{"formula": "Ra2PdO3", "sg": "Immm", "case": "(010) surface, 8.2 Å film", "xc": "r2SCAN", "electron affinity [eV]": 2.4}
{"formula": "orthorhombic In₇GaP₂As₆", "sg": "No. 25", "case": "neutral V_{As} (site 3 of 4), pure-element reservoirs, 32-atom supercell", "xc": "PET-OMat-S (machine-learned potential)", "ΔEf [eV]": 2.2}
{"formula": "monoclinic BaIrCu", "sg": "No. 12", "case": "La_{Ba}, 1-in-12 replacement", "xc": "HSE06", "density of states within about 0.4 eV of the Fermi energy [states/eV per atom]": 0.289}
{"formula": "hexagonal V₂RhC(112̄0)", "sg": "No. 194", "case": "film thickness 4.2 Å", "xc": "HSE06", "remark": "doubtful: it includes the strain energy of another functional's geometry", "specific surface energy [J/m²]": 2.9}
{"formula": "monoclinic Y₃Ru₃Zn₈", "sg": "No. 12", "case": "neutral V_{Y} (12-fold site), cell size N_atoms = 28", "xc": "HSE06", "density of states within about 0.4 eV of the Fermi energy [states/eV per atom]": 0.494}
{"formula": "tetragonal Zr₃Co₂Cu", "sg": "No. 123", "xc": "MACE-MPA-0 (machine-learned potential)", "C44 [GPa]": 23.08, "Poisson's ratio (Hill)": 0.394, "longitudinal wave speed cL in a polycrystal [km s⁻¹]": 4.546, "polycrystalline transverse sound velocity [km s⁻¹]": 1.902, "Debye temperature ΘD from the average sound velocity [K]": 250.6}
{"formula": "rhombohedral Ti₂TaNbC₃(112̄0)", "sg": "No. 160", "case": "film thickness 6.2 Å", "xc": "HSE06", "remark": "doubtful: it includes the strain energy of another functional's geometry", "specific surface energy [J/m²]": 3.4}
{"formula": "orthorhombic Pd₂Al", "sg": "No. 62", "case": "Fe_{Pd} (site 2 of 2), 1-in-16 replacement", "xc": "vdW-DF2", "remark": "doubtful: it includes the strain energy of another functional's geometry", "substitutional energy [eV]": 1.2}
{"formula": "MgCd5Se6", "sg": "R3", "case": "Te substituting for Se (site 2 of 4), 1 in 12", "xc": "r2SCAN", "cell parameter a [Å]": 7.522, "cell length c [Å]": 21.26, "mean dopant–neighbour distance over the 4 closest atoms [Å]": 2.801, "ΔV_atom/V_atom [%]": 1.717}
{"formula": "tetragonal TaRuRhGe(100)", "sg": "No. 119", "case": "film thickness 6.0 Å", "xc": "r2SCAN", "specific surface energy [J/m²]": 2.5}
{"formula": "orthorhombic Ti₃NbC₂N₂", "sg": "No. 65", "case": "neutral N_{C}, cell size N_atoms = 32", "xc": "PBEsol", "density of states within about 0.4 eV of the Fermi energy [states/eV per atom]": 0.361}
{"formula": "monoclinic CaAs₂(010)", "sg": "No. 11", "case": "film thickness 7.5 Å", "xc": "PBEsol", "WF [eV]": 3.7}
{"formula": "monoclinic In₂AlAs₂Sb(010)", "sg": "No. 8", "case": "film thickness 4.3 Å", "xc": "HSE06", "calculated minimum direct energy gap [eV]": 2.135}
{"formula": "TiTaSn4", "sg": "I4/mcm", "case": "Bi substituting for Ta, 1 in 4", "xc": "r2SCAN+SOC", "substitutional energy [eV]": 1.5}
{"formula": "orthorhombic TaNb₂W₂Si₁₀(010)", "sg": "No. 69", "case": "film thickness 8.0 Å", "xc": "vdW-DF-cx", "remark": "doubtful: it includes the strain energy of another functional's geometry", "specific surface energy [J/m²]": 2.5}
{"formula": "orthorhombic Mo₃GeSi₅(110)", "sg": "No. 44", "case": "film thickness 12.2 Å", "xc": "HSE06", "WF [eV]": 4.5}
{"formula": "TiV2N", "sg": "P4/nmm", "case": "(100) surface, 4.5 Å film", "xc": "PBEsol", "density of states within about 0.2 eV of the Fermi energy [states/eV per atom]": 0.944}
{"formula": "monoclinic Co₂Ni₈Zn(100)", "sg": "No. 12", "case": "film thickness 12.2 Å", "xc": "r2SCAN", "magnetization M [μB/atom]": 0.8}
{"formula": "Pt2Pd", "sg": "I4/mmm", "case": "neutral Pt vacancy, 27-atom cell, Pd-rich", "xc": "optB88-vdW", "remark": "doubtful: it includes the strain energy of another functional's geometry", "ΔEf [eV]": 0.7}
{"formula": "monoclinic LiO₂", "sg": "No. 14", "xc": "HSE06", "remark": "doubtful: a missing or small moment may come from starting with too little spin, or none", "calculated largest eigenvalue gap in the neighborhood of the Fermi level [eV]": 4.418, "calculated electronic gap between occupied and empty levels [eV]": 1.984}
{"formula": "orthorhombic ScNiCu", "sg": "No. 63", "xc": "PET-OMat-S (machine-learned potential)", "lowest optical phonon frequency at Γ (imaginary shown as negative) [cm^-1]": 105.0}
{"formula": "rhombohedral Zr₄Cu₃AuAlGa₃", "sg": "No. 160", "xc": "r2SCAN+SOC", "formation energy [eV atom⁻¹]": -0.5}
{"formula": "trigonal MgCdSSe", "sg": "No. 156", "xc": "PET-MAD-S 1.6+D3(BJ) (machine-learned potential)", "mean atomic volume [Å³/atom]": 25}
{"formula": "orthorhombic Sc₂SiS", "sg": "No. 63", "case": "As_{Si}, 1-in-8 replacement", "xc": "r2SCAN", "cell parameter a [Å]": 3.793, "unit-cell edge length b [Å]": 20.40, "cell length c [Å]": 3.716, "mean dopant–neighbour distance over the 9 closest atoms [Å]": 2.760, "ΔV_atom/V_atom [%]": 0.386}
{"formula": "trigonal Ba₃ScBi₂O₉", "sg": "No. 164", "case": "neutral Sc_{Ba} (site 2 of 2), pure-element reservoirs, 30-atom supercell", "xc": "HSE06", "remark": "doubtful: it includes the strain energy of another functional's geometry", "ΔEf [eV]": 0.2}
{"formula": "rhombohedral In₃GaSe₄", "sg": "No. 160", "case": "Bi_{Se} (site 3 of 4), 1-in-16 replacement", "xc": "SOGGA11", "remark": "doubtful: it includes the strain energy of another functional's geometry", "substitutional energy [eV]": 2.2}
{"formula": "IrNi5Zn4", "sg": "P4/mmm", "case": "(110) surface, 3.7 Å film", "xc": "PBEsol", "specific surface energy [J/m²]": 2.1}
{"formula": "trigonal In₄Ga₄P₃As₅", "sg": "No. 156", "case": "Be_{Ga} (site 3 of 4), 1-in-12 replacement", "xc": "MACE-MPA-0+D3(BJ) (machine-learned potential)", "substitutional energy [eV]": 0.6}
{"formula": "tetragonal Pt₅Zn₄Ga(101)", "sg": "No. 123", "case": "film thickness 11.2 Å", "xc": "r2SCAN", "density of states within about 0.2 eV of the Fermi energy [states/eV per atom]": 0.300}
{"formula": "ZrTi2SnS8", "sg": "P2/m", "case": "Sb substituting for Sn, 1 in 4", "xc": "rVV10", "density of states within about 0.4 eV of the Fermi energy [states/eV per atom]": 0.164}
{"formula": "hexagonal Na₃Ba₃AsSb₂(101̄0)", "sg": "No. 189", "case": "film thickness 21.6 Å", "xc": "PBEsol", "specific surface energy [J/m²]": 0.6}
{"formula": "rhombohedral Sr₂AgO₂Br(112̄0)", "sg": "No. 166", "case": "film thickness 4.0 Å", "xc": "HSE06", "calculated bandgap [eV]": 3.2}